| compound | case | theory | remark | minimum migration barrier over directions, relative to the bulk value [eV] | migration barrier in the easiest direction minus the bulk's, plus the segregation energy [eV] |
|---|---|---|---|---|---|
| diffusion of the pair of substitutional Si and a vacancy on Ni sites along the Σ7 (321)[-111] symmetric tilt grain boundary in CsCl-type NiAl | - | r²SCAN | not checked against measurements; a path might leave an antisite behind; the defect's lowest form includes an antisite, and might come apart | -0.51 | -1.70 |
| (011) twin-boundary diffusion of interstitial F in C54 TiSi2 | with a the shortest axis and c the longest | r²SCAN | not checked against measurements; some host atoms leave their sites in the lowest form | 0.87 | -0.24 |